crystal, space group, case, functional, remark, surface formation energy [J m-2], measured
β-TaNO, -, "(001)-oriented surface, 10.1 Å thick film", SCAN, doubtful: it includes the strain energy of another functional's geometry, 1.76, -
ZnO (zinc oxide), F-43m, "(110)-oriented surface, 8.2 Å thick film", Tersoff (force field), -, 0.65, -
PtPb4 intermetallic, Ccce, "(001)-oriented surface, 13.3 Å thick film", MACE-MPA-0 (machine-learned potential), -, 0.46, -
ZrTiN2, R-3m, "(10-10) surface, 5.4 Å film", DFT-PBE, -, 2.50, -
TiNbGe2 (titanium niobium germanide), Cmmm, "(010)-oriented surface, 7.0 Å thick film", DFT-PBE, doubtful: it includes the strain energy of another functional's geometry, 1.13, -
OsRuAl4 intermetallic, C2/m, "(110)-oriented surface, 5.9 Å thick film", DFT-PBEsol, -, 2.55, -
Zn6As3BrCl2, P31m, "(10-10)-oriented surface, 6.2 Å thick film", PET-MAD-S 1.6 (machine-learned potential), -, 0.28, -
stishovite (SiO2), P42/mnm, "(100)-oriented surface, 12.7 Å thick film", DFT (LDA), -, 1.74, "SiO2 (amorphous): mean surface energy = 0.26 J/m² (296 K, total surface energy (enthalpy), heat of solution)"